Compound & Symmetry & Functional & Enthalpy of formation [eV atom⁻¹] \\
\hline
orthorhombic ZnInAlO$_{4}$ & Imma & r2SCAN meta-GGA & -2.25 \\
weberite-type Y$_{3}$TaO$_{7}$ & C222$_{1}$ & DFT (PBEsol) & -3.53 \\